Computed values

With r²SCAN+rVV10 with HSE06 band edges, we obtain for Rb on Li's site in Rb5LiO2Te [P4/mmm] (in the growth that favours it most) a formation energy with Fermi level at valence band top (charge +1) of 0.10 eV and a formation energy with Fermi level at valence band top (charge 0) of 0.80 eV.
Calculations on I-42d ZnSnAs2(101) on I-42d AgInSe2(101), fit 2 with HSE06 hybrid DFT (remark: this method missed its lab check) yield a valence offset (film less substrate) of 0.37 eV and a conduction offset (film less substrate) of 0.14 eV.
With r2SCAN meta-GGA, we obtain for IrRhV2 [#65] a field gradient Vzz (Ir) of 8.20 ×10²¹ V/m², a field gradient's asymmetry (Ir) of 0.90, a quadrupole coupling size (Ir) of 162 MHz and a highest NQR line (Ir) of 91.3 MHz.
Calculations on iridium-193 Mössbauer spectra of IrRhLa [#74] with r2SCAN meta-GGA yield a quadrupole splitting (Ir) of -3.85 mm/s, a field gradient Vzz (Ir) of -24.9 ×10²¹ V/m² and a field gradient's asymmetry (Ir) of 0.14.
With r2SCAN meta-GGA, we obtain for gold-197 Mössbauer spectra of AlZnAu2Sr [#119] a quadrupole splitting (Au) of 1.01 mm/s, a field gradient Vzz (Au) of 9.37 ×10²¹ V/m² and a field gradient's asymmetry (Au) of 0.36.
Calculations on a N substitutional on O (N_O) in monoclinic yttrium oxide (2a site at x = 0, y = 0, z = 0, growth conditions giving the lowest defect formation energy) with r²SCAN with HSE06 band edges yield a formation energy with Fermi level in mid gap of 1.21 eV.
Calculations on AuCaF4 [#140] with r2SCAN meta-GGA yield a quadrupole coupling size (Au) of 82.9 MHz and a highest NQR line (Au) of 45.3 MHz.
Calculations on Ni4Pd3Pt2 [C2/m] with r²SCAN + spin-orbit coupling yield a magnetic anisotropy constant of 0.75 MJ/m³, a magnetic anisotropy energy of 0.14 meV per magnetic atom, a magnetic anisotropy field of 3.5 T and a magnetic hardness parameter of 1.78.